Simulation summary

formula; system; theory; remark; result
polar Pca2₁ Hf0.5Zr0.5O2 containing Ba on 3.12% of cation sites together with compensating O-site vacancies on 1.56% of O sites; in-plane cell vectors of the polar phase's (001) plane scaled by -3% biaxial strain, own orientation of lowest energy, one special quasi-random Zr16Hf15BaO63 cell; HSE06 on r2SCAN+rVV10 geometries; not checked against measurements; energy difference from the polar Pca2_1 film, E − E_film(Pca2_1) -63.2 meV per formula unit
antipolar Pbca Hf0.5Zr0.5O2 (001) slab in vacuum (6 cation layers); planes indexed in a 10.0 × 5.2 × 5.1 Å lattice, alternating hafnium and zirconium planes, 2 F replacing oxygen at each of 2 site(s) per 53 Å² per face; r2SCAN on r2SCAN+rVV10 geometries; not checked against measurements; "γ_surf (mean of both faces, relative to the crystal and free HF and H2O at 0 K) 0.0 J/m2; E_form referenced to monoclinic P21/c bulk and free molecular HF and H2O at 0 K 28.8 meV per cation; bulk energy difference ΔE, parent phase minus monoclinic (P21/c) phase 41.3 meV per cation; absolute value of the vacuum-level discontinuity across the film 0.01 eV"
HfO2/SiO2 bilayer on Si(110); Si dangling bond (backed by three Si, a centre of the Pb family) near the interface, 0.6 Å into the Si from interface 4, the lower (110) face of Si against SiO2, total charge 0, reaction: Si• + H2 → Si-H + H; LC-ωPBE; "one path at one site in one model; the released atom ends up bonded, not free; the same calculation in HSE06 missed its lab check"; "E_TS − E_IS 1.28 eV; reverse barrier 1.40 eV; reaction energy -0.12 eV"
gas-phase ligand exchange Rh(acac)(cod) + SiH(CH3)3 → RhH(cod) + Si(CH3)3(OC(CH3)(CHC(CH3)(O))); acac: acetylacetonate, cod: 1,5-cyclooctadiene; ωB97X-D3(BJ); -; "length of the newly formed Rh–H bond in the first product 1.59 Å; BO_Mayer(Rh–H) of the new bond in product 1 0.89; q_Rh (Hirshfeld, product 1) 0.26 e; length of the newly formed Si–O bond in the second product 1.68 Å; second-product Mayer bond order for the newly created Si–O bond 1.01; Hirshfeld charge of the silicon atom in the second product 0.45 e"
interstitial H near the interface of amorphous Al2O3 on monolayer MoS2; 1.0 Å into the amorphous Al2O3 from interface 1, bonded to 1 O at charge +1, bonded to 1 S at charge -1; r2SCAN+rVV10; "one site in one model; one charge is only metastable; not converged with the cell's size; its depth differs with its charge; the same calculation in HSE06 missed its lab check"; E_t − E_V (+1/-1, ML MoS2) 2.39 eV
MoCp2Cl2 adsorbed on Mo(110) precovered with 9.1 O per nm²; cell cross-section 1.75 nm^2; rev-vdW-DF2; -; "q_Bader(ads) -0.02 e; change in work function due to adsorption -1.93 eV; highest harmonic vibrational frequency of the adsorbate 3188 1/cm"
hexagonal La2O3; platinum at an interstitial site (Pt_i), lowest-energy structure on the migration pathway; DFT-HSE06; "a rival form or path lies close; not checked against measurements"; "lowest principal value of the force dipole tensor at defect charge q = +2, Fermi level at the top of the valence band (positive when it dilates the crystal) 13.2 eV; second-largest principal value of the elastic dipole tensor P_ij at q = +2 with the Fermi level at the valence band edge (positive sign for expansion) 13.9 eV; largest principal value of the elastic dipole tensor in charge state +2 with the Fermi level at the VBM (positive for lattice expansion) 25.4 eV"
amorphous InGaO_x (In/Ga = 1/5); "Ga atom (bonded to 5 O; 3.38 Å from the defect) at interstitial H (charge -1; as H on metal; nearest metals Ga at 1.6 Å, Ga at 2.1 Å, In at 2.9 Å, Ga at 3.0 Å and Ga at 3.0 Å)"; LAK on r2SCAN geometries; "such values missed their lab check; a learned potential made the glass; usually not the lowest form at this charge"; NQCC C_Q for Ga-71 -21.8 MHz